HSE06+D3(BJ) predicts that Ge2H7N3O2 (P-1) has a me* of 1.40 m_0.